Formula; Space group; Case; Method; Remark; Result
La2MgGe3Si3; Amm2; -; SevenNet-0 (machine-learned potential); doubtful: it relaxed to a cell whose proportions differ from the given one's by over 8%; formation energy from the elements -0.34 eV per atom
Sn2HfTiO6; Fm-3m; -; r2SCAN; -; effective mass of electrons 0.26 m0
Si5Ge3; P-43m; -2.25% uniaxial strain along [110]; Tersoff (force field); without LO-TO splitting; ω_max(Γ) 511 cm^-1
CaCu5-type Co5Gd; -; -; LAK; -; "electronic density of states near the Fermi level (within about 0.2 eV) 1.156 states/eV per atom; spin polarisation near the Fermi level -69.34 %; highest spin magnetic moment among all atomic sites 6.512 μB"